DFT results

| crystal | symmetry | system | theory | remark | result |
|---|---|---|---|---|---|
| WSTe | Pm | - | PBE+D3(BJ) | - | volume 21 Å³/atom |
| half-Heusler HfCoBi | F-43m | Ru substituting for Co, 1 in 8 | BLYP | - | calculated largest gap near EF 0.788 eV; calculated occupied-unoccupied gap 0.000 eV |
| α-Sr2CrO4 | I4/mmm | (001) surface, 12.5 Å film | DFT (PBE) | doubtful: it includes the strain energy of another functional's geometry | specific surface energy 0.6 J/m2 |
| orthorhombic TiGeSi | Fdd2 | (010) slab, film thickness 8.5 Å | DFT-LDA | - | mean distance to the closest neighbouring atom 2.528 Å; vertical distance between the film's topmost and bottommost nuclei 6.636 Å; shortest interatomic distance 2.509 Å |